DFT results

a-InGaZnO4 (low density, 4.75 g/cc), Ga atom (neighbours O at 1.84, 1.87 and 1.87 Å; H at 1.62 Å; nearest metal Zn at 3.16 Å; 1.62 Å from the defect) at an O vacancy holding two H (charge 0; as two H on metals; the missing O was bonded to 2 In, 1 Ga and 1 Zn; nearest metals In at 2.0 Å, Ga at 2.3 Å, In at 2.5 Å, Zn at 2.5 Å and Zn at 3.4 Å) / HSE06 ΔSCF on r2SCAN geometries (remark: not checked against measurements; a learned potential made the glass) / Ga 2p XPS binding energy shift vs. the mean over Ga atoms in the defect-free film 0.10 eV
amorphous Ga2O3, O atom (bonded to 3 Ga; 2.67 Å from the defect) at an O vacancy holding two H (charge +2; as one H on metal and a hydroxyl; the missing O was bonded to 3 Ga; nearest metals Ga at 1.8 Å, Ga at 1.8 Å, Ga at 2.6 Å, Ga at 3.1 Å and Ga at 3.5 Å) / DFT-r2SCAN (remark: not checked against measurements; a learned potential made the glass; without the cell's charged background, about 0.2 eV higher per unit of positive charge; with the core hole its sign may differ) / O 1s XPS binding energy shift (initial-state approximation) referenced to the mean of all O sites in the defect-free film 0.72 eV / initial-state O 1s core-level shift (CLS) from the same atom's binding energy in the pristine structure 0.42 eV
stepped H-covered Si(001)-(2×1) with SB steps of the rebonded type, reaction H* + H* → H2(g) (recombinative desorption) at two neighbouring rebonded atoms at a step's foot (Ge-H and Ge-H), 4.73 nm² cell / r2SCAN+rVV10 / R(H-H) in the transition-state geometry, new bond 0.78 Å / TS bond length of the shorter of the two Ge–H bonds that are cleaved 2.38 Å / TS bond length of the longer of the two Ge–H bonds that are cleaved 2.40 Å / lower bound on ν_imag at the transition state 181 cm^-1
α-quartz SiO2 (space group P3221), N on O's site next to P on Si's site, charge +1, spin 1/2, about C1 symmetry, nucleus: O with 1 P at 1.53 Å and 1 Si at 1.68 Å, 2.67 Å from the atom with the most spin / DD-PBE0 on HSE06 geometries / a_iso(¹⁷O) 1.70 MHz / ¹⁷O anisotropic HFCC A_aniso (A∥ = A_iso + 2A_aniso) -0.92 MHz / electric quadrupole interaction constant eQV_zz/h of O-17 -7.60 MHz / Voronoi atomic spin population ρ 0.001 electrons
amorphous HfO2 film surface with an areal OH density of 6.7/nm², reaction [C4H9S]* + HfCp2Me2 → Me* + [C4H9S]Hf(C5H5)2Me (HfCp2Me2 = bis(cyclopentadienyl)dimethylhafnium) at a full inhibitor layer of butanethiol (bound by BuSH + OH* → C4H9S* + H2O; 3.3 per nm²), less one molecule per cell,, 1.19 nm² cell / r2SCAN+rVV10 (remark: an unconfirmed saddle; one patch of a glass that a learned potential made) / shorter of the two reacting Hf-S distances at the TS 2.88 Å / longer reacting Hf–S bond distance at the saddle point 2.97 Å / shorter of the two reacting C-Hf distances at the TS 2.51 Å / longer reacting C–Hf bond distance at the saddle point 2.57 Å
dissociative electron attachment to gas-phase HfCl(OH) yielding Cl⁻ and Hf(OH) / r2SCAN-D4//ωB97X-D3(BJ) (remark: not checked against measurements; the spin-orbit correction may lower a closed shell slightly too much) / thermochemical threshold E_th(0 K) 1.70 eV
L12 scandium trialuminide, Ta_Sc / DFT-PBEsol (remark: not checked against measurements) / V_rel -6.8 Å^3 / slope of the defect formation energy versus biaxial strain in the (001) plane (tensile positive) 61 meV/% / ∂E_form/∂ε for [100] uniaxial loading with free lateral relaxation, tensile strain positive 25 meV/%
hexagonal lanthana (space group No. 164), P_O, on the 2d site with 4 La + 3 O neighbours at a mean 2.60 Å / r2SCAN with HSE06 band edges (remark: a further charge may be stable; this method missed its lab check) / maximum stable charge state 5 e / q_min (lowest stable charge state) -1 e
the reaction CH2NH2* → CH2* + NH2* on Si-terminated IrSi(011) (axes b < a < c) / harmonic transition-state theory on r2SCAN+rVV10//rev-vdW-DF2 (remark: the same calculation in rev-vdW-DF2 missed its lab check on barriers) / log10 of the forward rate constant in s⁻¹ at 200 °C 6.2 / log10 of the forward rate constant in s⁻¹ at 300 °C 7.5 / log10 of the forward rate constant in s⁻¹ at 400 °C 8.4 / lg(k_rev/s⁻¹) at 300 °C, site-normalised, unit coverages 0.5
Pca2₁ Hf0.75Zr0.25O2 with an uncompensated oxygen-vacancy concentration of 6.25% of the O sublattice, stress-free, one quasi-random Hf24Zr8O60 cell, single domain, axis 1 the long one and 3 along the polarization as counted from fluorite / r2SCAN+rVV10 (remark: not checked against measurements) / second-order elastic constant C11 383 GPa / second-order elastic constant C22 384 GPa / second-order elastic constant C33 346 GPa / second-order elastic constant C23 121 GPa / second-order elastic constant C13 115 GPa / second-order elastic constant C12 153 GPa
bare cubic TaN(100), distorted, surface Ta atom (bonded to 5 N, and to O and C of the adsorbate; 0.6 Å below the adsorbate-free surface's top heavy atom; one of 2 alike) beside intact adsorbed Mo(CO)6, coverage 0.65 per nm² / r2SCAN on r2SCAN+rVV10 geometries (remark: the thin slab distorts; the surface is metastable, as it has a lower form) / ground-state Bader charge of Ta 2.03 e / final-state Bader charge of Ta, including the core-hole charge 1.53 e
monoclinic ZrO2 (space group P21/c), vacancy of O, charge -1, spin 1/2, on the O site with 4 Zr at a mean 2.21 Å, about C1 symmetry, nucleus: Zr with 6 O at 2.07 to 2.26 Å, 3.43 Å from the atom with the most spin / DFT-HSE06 (remark: hardly checked against measurements for such a metal; much of the isotropic part may be the PAW potential's error; the isotropic part is numerically unsure by about 3 MHz; the orbital term is left out, and may be large; the isotropic part lacks core polarization) / a_iso(⁹¹Zr) -17.7 MHz
initially unpassivated, dimerized silicon (100) in the buckled p(2×2) structure, after adsorbing 10.2 fluorine atoms per nm², reaction F(g) → F(surface), 1.18 nm² cell / rev-vdW-DF2//r2SCAN+rVV10 (remark: r2SCAN+rVV10 missed its lab check on metals; a rebuilt layer, which a real surface needn't reach) / mean energy change of the reaction on going from zero to this coverage -5.58 eV
wurtzite AlN with In on 8.33% of the cation sites, (0001) film at +1% biaxial strain, one quasi-random Al44In4N48 cell / DFT-r2SCAN (remark: the same calculation in r2SCAN+rVV10 missed its lab check) / basal-plane high-frequency permittivity ε_∞,11, 3 ∥ c 4.40 / high-frequency dielectric constant parallel to the c axis 4.57
dissociation of HfOF2 into HfOF and F in the gas phase / B2GP-PLYP-D3(BJ)//ωB97X-D3(BJ) (remark: not checked against measurements) / ΔE_diss(0 K) 6.28 eV
shorted SrRuO3(001)/PbTiO3(001)/SrRuO3(001) MFM stack (tetragonal P4mm ferroelectric, SrO electrode termination), 13 cation planes thick, ending in TiO2, cubic perovskite SrRuO3 strained to fit the film, abrupt single-domain model, polarity named as it started / RPBE on r2SCAN+rVV10 geometries (remark: not checked against measurements; the film lost most of its polarization as it relaxed; sensitive to spin) / E_⊥ in the film (normal to the film plane, negative if opposing P) -2.0 MV/cm
CHC on the (321) surface of molybdenum / rev-vdW-DF2 (remark: this method missed its lab check) / formation energy relative to CH4(g) and H2(g) 1.12 eV
non-crystalline Si3N4 with 4.3 surface NH2 and 4.3 surface NH per square nanometer, reaction Mo(CO)6 → Mo(CO)5* + CO at a full inhibitor layer of trichloro(propyl)silane (bound by Si(nPr)Cl3 + H* → SiC3H7Cl2* + HCl; 2.6 per nm²), 1.16 nm² cell / r2SCAN+rVV10 (remark: one patch of a glass that a learned potential made; the slab has a lower form) / Bader partial charge on the reacting N atom in the transition-state structure -1.54 e / Bader partial charge on the reacting Mo atom in the transition-state structure 1.44 e / Bader partial charge on the reacting C atom in the transition-state structure 1.12 e
bare TiN(100) versus amorphous Si3N4 with 4.3 NH2 and 4.3 NH per nm², initial uptake of tricarbonyl(trimethylenemethane)ruthenium after the inhibitor benzenethiol (100 Pa; a full layer wherever it stays), precursor at 10 Pa / transition-state theory on optB88-vdW//r2SCAN+rVV10 (no better than guessing on published processes) (remark: r2SCAN+rVV10 missed its lab check on sticking probabilities; first steps on ideal surfaces, not a film's selectivity; one patch of a glass that a learned potential made; the limits are for a further step that takes 1 s or no time; the slab has a lower form; this approach missed its lab check on selectivity; uptake on TiN(100) is rough) / log₁₀ of uptake rate on TiN(100) over Si3N4 (lower limit, 150 °C) -9.1 / log₁₀ of uptake rate on TiN(100) over Si3N4 (lower limit, 250 °C) -7.7 / log₁₀ of uptake rate on TiN(100) over Si3N4 (lower limit, 350 °C) 10.8 / upper limit of the base-10 logarithm of the uptake rate on TiN(100) relative to Si3N4 at 150 °C -1.4 / upper limit of the base-10 logarithm of the uptake rate on TiN(100) relative to Si3N4 at 250 °C -0.1 / upper limit of the base-10 logarithm of the uptake rate on TiN(100) relative to Si3N4 at 350 °C 12.7
clean ruthenium (0001) surface, bis(2,4-dimethylpentadienyl)ruthenium adsorbed on a full inhibitor layer of bis(dimethylamino)dimethylsilane (bound by SiMe2(NMe2)2 → SiC6H17N2* + ½ H2; 1.9 per nm²), 1.57 nm² cell / r2SCAN+rVV10 (remark: not checked against measurements) / energy change on adsorption of the intact molecule (negative if bound) -0.80 eV
gas-phase reaction CHCCHCHCCH → CHCCHCHCC + H / a collision-limit estimate on PBE0-D3(BJ) with Lindemann falloff (remark: not checked against measurements) / log10 of the upper limit to the rate constant in s⁻¹ at 300 °C in 100 Pa of N2 -30.0
cobalt aluminide (CoAl) (space group No. 221), free-standing 0.8 nm thick (110) film, 4 atomic layers, with 8.9 O atoms/nm² adsorbed in an ordered layer on the top face, 300 K, current along [1-10] / r2SCAN on rescaled PBEsol geometries (remark: not checked against measurements) / ballistic conductance per unit width at E − E_F = -0.2 eV 3.90 G₀/nm / ballistic conductance per unit width at E − E_F = -0.1 eV 4.21 G₀/nm / ballistic conductance per unit width at E − E_F = +0.1 eV 3.27 G₀/nm / ballistic conductance per unit width at E − E_F = +0.2 eV 2.99 G₀/nm
clean (0001)-oriented α-Al2O3 surface, Cl atom (in Cl3Ge; bonded to Ge, and to Al of the surface) of reacted GeCl4 (split into Cl3Ge (on Al and O) and Cl (on Al)), coverage 0.73 per nm² / r2SCAN+rVV10 (remark: other products may be lower) / bonded Cl–Ge distance 2.23 Å / length of the Cl-Al bond to the substrate 2.40 Å / vertical distance above the highest heavy atom of the adsorbate-free surface 2.5 Å
PZT 50/50 (Pb2ZrTiO6) (space group No. 160), Y_Pb, on the 3a site with 9 O neighbours at a mean 2.77 Å / DFT-r2SCAN (remark: this charge state isn't settled) / nearest-neighbour Y–O distance, charge state 0 2.32 Å / off-centre displacement of the Y atom at charge 0 0.11 Å